Calculated properties

formula  space group  functional  result
La2Pt4AgSb3  P-4m2, tetragonal  r²SCAN  average QTAIM charge of La 1.68 e; average QTAIM charge of Pt -1.05 e; average QTAIM charge of Ag -0.03 e; average QTAIM charge of Sb 0.30 e
SrIrSb2  Cmcm, orthorhombic  r2SCAN+rVV10  average QTAIM charge of Sr 1.42 e; average QTAIM charge of Ir -1.21 e; average QTAIM charge of Sb -0.11 e